Sn5Ge5Si2 [P3m1], arsenic substitutional on germanium (As_Ge) (site 1 of 5), 1 out of 15
functional: TM
remark: doubtful: it includes the strain energy of another functional's geometry
substitution energy E_sub: 0.23 eV

niobium nitride Nb3N [Pnma], hafnium substitutional on niobium (Hf_Nb) (14-fold site), 1 out of 24
functional: PET-OMAD-S (machine-learned potential)
substitution energy E_sub: -0.47 eV

sodium niobium oxide NaNb3O8 [Ibam], tungsten substitutional on niobium (W_Nb) (8-fold site), 1 out of 6
functional: LAK
remark: doubtful: it includes the strain energy of another functional's geometry
substitution energy E_sub: 2.34 eV

beryllium mercury sulfide BeHg3S4 [I-42m], bismuth substitutional on mercury (Bi_Hg) (site 1 of 2), 1 out of 24
functional: rev-vdW-DF2
remark: doubtful: it includes the strain energy of another functional's geometry
substitution energy E_sub: 0.58 eV

intermetallic CaNi4Ga8 [C2/m], zinc substitutional on nickel (Zn_Ni), 1 out of 8
functional: HSE06
substitution energy E_sub: 1.08 eV

intermetallic CsIn3 [F222], gallium substitutional on indium (Ga_In) (6-fold site), 1 out of 18
functional: r2SCAN+rVV10
substitution energy E_sub: 0.24 eV

intermetallic PtAl8 [I4/mmm], iridium substitutional on platinum (Ir_Pt), 1 out of 8
functional: PBEsol
substitution energy E_sub: 0.18 eV

intermetallic Sc3Zn8Al [R3m], silicon substitutional on aluminum (Si_Al), 1 out of 4
functional: r2SCAN
remark: doubtful
substitution energy E_sub: 0.58 eV

Ta2CrB6 [P6/mmm], P substituting for B (site 1 of 2), 1 in 24
functional: HSE06
substitution energy E_sub: 4.85 eV

Ag2CdSiSe4 [I-42m], Cu substituting for Cd, 1 in 4
functional: BEEF-vdW
substitution energy E_sub: 1.22 eV

calcium zinc silicide CaZnSi [P63/mmc], nickel substitutional on zinc (Ni_Zn), 1 out of 8
functional: PET-OMat-S (machine-learned potential)
substitution energy E_sub: 0.09 eV

Ti3CN2 [P21/m], germanium substitutional on carbon (Ge_C), 1 out of 4
functional: HSE06
substitution energy E_sub: 5.18 eV